gaseous TiCp2Me2, name: bis(cyclopentadienyl)dimethyltitanium / binary-encounter-Bethe (BEB) theory on G0W0 levels//ωB97X-D3(BJ) (remark: not checked against measurements) / total electron-impact ionization cross section at 10 eV: 1.13 Å² / total electron-impact ionization cross section at 12 eV: 3.05 Å² / total electron-impact ionization cross section at 15 eV: 7.19 Å² / total electron-impact ionization cross section at 20 eV: 14.9 Å² / total electron-impact ionization cross section at 30 eV: 25.9 Å² / total electron-impact ionization cross section at 50 eV: 34.3 Å²
reaction Cr(CO)5(PH3)(g) + e⁻ → Cr(CO)4(PH3)⁻(g) + CO⁺(g) + e⁻ / B2GP-PLYP-D3(BJ)//ωB97X-D3(BJ) (remark: not checked against measurements; spin-contaminated) / thermochemical threshold energy at 0 K: 14.77 eV